Simulation summary

rev-vdW-DF2//r2SCAN+rVV10 gives the ligand transfer O* + TiF4 → O-TiF3* + F*, which hands F to a top Zn atom (originally bonded to 3 O) on clean w-ZnO(10-10) (1.34 nm² cell) (remark: not checked against measurements; the ligand ends on another atom) a reaction energy with the separated reactants as the zero of energy of -1.85 eV.